[WC] Ir2RhCu (space group P4mm, tetragonal): density of states within about 0.2 eV of the Fermi level = 0.737 states/eV per atom, mean Fermi velocity = 4.763 10⁵ m/s
[HSE06] Co2AgSi2 (space group P4/mbm, tetragonal): density of states within about 0.2 eV of the Fermi level = 0.209 states/eV per atom
[OFR2] Ti2WAl3 (space group Cmmm): density of states within about 0.2 eV of the Fermi level = 0.664 states/eV per atom
[PBEsol] ZnNbF6 (space group P312), +2.4% biaxial strain in the (0001) plane, other dimensions held: density of states within about 0.2 eV of the Fermi level = 1.643 states/eV per atom, energy relative to the unstrained cell = 4.567 meV/atom, mean in-plane stress, positive in tension = 1.960 GPa
[MS-PBEl] AuSnSb (space group Pmn2_1, orthorhombic), lattice fixed to that of NiSnSb: density of states within about 0.2 eV of the Fermi level = 0.418 states/eV per atom
[PBEsol] W2MoGeC4 (space group P3m1, trigonal): density of states within about 0.2 eV of the Fermi level = 0.499 states/eV per atom
[PBEsol+D3(BJ)] hcp elemental silver: density of states within about 0.2 eV of the Fermi level = 0.275 states/eV per atom, mean Fermi velocity = 13.41 10⁵ m/s
[SOGGA11] TiNi2Si2 (space group P4/mbm, tetragonal): density of states within about 0.2 eV of the Fermi level = 0.669 states/eV per atom, largest spin moment on one atom = 0.000 μB
[SCAN+rVV10] ZrNiGe (space group P-62m): density of states within about 0.2 eV of the Fermi level = 0.473 states/eV per atom
[HSEsol] Zr4AsC2S (space group P-6m2, hexagonal), lattice fixed to that of Zr4AsN2S: density of states within about 0.2 eV of the Fermi level = 0.327 states/eV per atom
[HSE12s+SOC] TaSi (space group P-6m2, hexagonal): density of states within about 0.2 eV of the Fermi level = 0.292 states/eV per atom, mean Fermi velocity = 8.094 10⁵ m/s
[rMS-RPBEl] VAgSi2 (space group P4/mmm): density of states within about 0.2 eV of the Fermi level = 0.467 states/eV per atom
[optB88-vdW] NiPd5 (space group Cmmm, orthorhombic): density of states within about 0.2 eV of the Fermi level = 1.868 states/eV per atom, spin polarisation near the Fermi level = -45.04 %, largest spin moment on one atom = 0.875 μB
[r2SCAN] Ta4CuNi2 (space group Cmmm, orthorhombic): density of states within about 0.2 eV of the Fermi level = 0.903 states/eV per atom
[r²SCAN+D3(BJ)] HfTiSe2Te2 (space group P2/m), +1% uniaxial strain along [010]: density of states within about 0.2 eV of the Fermi level = 0.213 states/eV per atom, energy relative to the unstrained cell = 0.338 meV/atom, uniaxial stress, positive in tension = 0.606 GPa
[HSE06] YNi2Ge (space group P6_3/mmc, hexagonal): density of states within about 0.2 eV of the Fermi level = 0.479 states/eV per atom
[optB88-vdW] ZrAuCl6 (space group P-1, triclinic), -3% biaxial strain parallel to (010): density of states within about 0.2 eV of the Fermi level = 0.571 states/eV per atom, energy relative to the unstrained cell = 9.976 meV/atom, mean in-plane stress, positive in tension = -2.214 GPa
[r2SCAN] MnIr (space group Pmma, orthorhombic) (remark: not the ground state; doubtful): density of states within about 0.2 eV of the Fermi level = 0.807 states/eV per atom, mean Fermi velocity = 4.002 10⁵ m/s
[HSE03] MgMnNi4Au2N2 (space group I4/mmm, tetragonal), -1% biaxial strain parallel to (100) (remark: not the ground state): density of states within about 0.2 eV of the Fermi level = 0.159 states/eV per atom, spin polarisation near the Fermi level = -17.84 %, largest spin moment on one atom = 3.458 μB
[r2SCAN] PtPd (space group Pmmn, orthorhombic): density of states within about 0.2 eV of the Fermi level = 1.865 states/eV per atom, mean Fermi velocity = 2.736 10⁵ m/s, Drude plasma energy (mean over directions) = 6.730 eV, resistivity times mean free path, ρλ (mean over directions) = 5.044 10⁻¹⁶ Ω m²
[PBEsol] TiZrSn2Sb2 (space group P4mm, tetragonal): density of states within about 0.2 eV of the Fermi level = 0.479 states/eV per atom
[r²SCAN+D3(BJ)] SiSTe (space group R-3m, rhombohedral): density of states within about 0.2 eV of the Fermi level = 0.316 states/eV per atom
[BLYP] ordered Si0.5Ge0.125Sn0.375 (space group R3, rhombohedral): density of states within about 0.2 eV of the Fermi level = 0.307 states/eV per atom
[PBEsol] Ca2Cu2SiGe (space group P-6m2, hexagonal), lattice fixed to that of Ca2Zn2SiGe: density of states within about 0.2 eV of the Fermi level = 0.782 states/eV per atom